Simulation summary

gaseous MoCl(PMe3)2⁻, triplet, anion of: chlorobis(trimethylphosphine)molybdenum; ωB97X-D3(BJ); ZPVE 6.251 eV
interstitial hydrogen in amorphous indium gallium zinc oxide (In:Ga:Zn = 3:2:1), mean over O sites bonded to 2 In + 1 Ga + 1 Zn; r²SCAN (remark: a learned potential made the glass; not checked against measurements); relative energy with respect to the average oxygen site, charge +1 0.12 eV
ionizing collision of an electron with a free H2S molecule producing SH + H⁺ + 2e; r²SCAN-D4//ωB97X-D3(BJ) (remark: not checked against measurements); thermochemical reaction threshold ΔE(0 K) 17.37 eV
commensurately strained Al0.25Ga0.75As on (001) GaAs, mean line of the regular As atoms inside the Al0.25Ga0.75As in a stack; PBEsol ΔSCF on HSE06 geometries (remark: one small model of the interface; the alloy is an ordered stand-in; includes this model's interface dipole); core-level shift (CLS) of As 3d from its mean binding energy at interior sites of the GaAs -0.03 eV
the gas-phase insertion MoOF4 + SiCl2 → MoO(SiCl2F)F3; r²SCAN-D4//ωB97X-D3(BJ) (remark: the same calculation in ωB97M-V missed its lab check on transition metals' reaction enthalpies); 298 K reaction enthalpy -177.7 kJ/mol
a-In–Ga–Zn–O with cation ratio In:Ga:Zn = 4:2:3, Zn atom (bonded to 4 O at 1.92 to 2.08 Å), defect-free, quenched sample 1; r²SCAN with semicore states (remark: such values missed their lab check; a learned potential made the glass; the sign means little, as η is near 1); ⁶⁷Zn quadrupolar coupling constant C_Q 21.3 MHz
cubic GaAs, Zn dopant on a Ga site, charge -1, no free-carrier scattering; HSE06 (partly with r²SCAN force constants) + T-matrix and Boltzmann transport (remark: the same calculation in r2SCAN missed its lab check on dopants that give free carriers; the defect's scattering is probably a little low; the change in the bonds probably reaches beyond the atoms calculated); lattice thermal conductivity at 300 K for a defect concentration of 1 × 10¹⁷ cm⁻³ 46.2 W/m-K; kL (300 K, defect conc. 1e18 cm⁻³) 46.1 W/m-K; lattice thermal conductivity at 300 K for a defect concentration of 1 × 10¹⁹ cm⁻³ 45.5 W/m-K; κL at 300 K with 1 × 10²⁰ defects/cm³ 40.8 W/m-K; lattice part of the thermal conductivity at 300 K with 1 × 10²¹ defects per cm³ 26.6 W/m-K
amorphous InGaZnO4 of low density (5.53 g/cm³), In atom (bonded to 5 O at 2.05 to 2.30 Å), defect-free, quenched sample 6; LAK on r²SCAN geometries (remark: such values missed their lab check, which had only other elements; a learned potential made the glass); nuclear quadrupole interaction constant C_Q(¹¹⁵In) 191 MHz